Computed values

Within PBE, a (11-20)-oriented film of LuScSbBi (approx. thickness 9 Å, P instead of the outermost Bi) is found to have an IP of 4.11 eV. Within r2SCAN, a (1 0 0)-oriented NiFe surface (C2/m, No. 12) (thickness t = 16.2 Å) is found to have a work function φ of 4.92 eV. Sb substituting for Te (site 2 of 3) in Cd5HgS3Te3 (P3m1) (1 in 9) was studied in PBE (remark: doubtful: it includes the strain energy of another functional's geometry), where its substitutional energy equals 1.49 eV. a (0 1 0)-oriented AuCu3Sn4 surface (C2/m, No. 12) (thickness t = 10.5 Å) was studied in RPBE, where its work function φ equals 4.05 eV.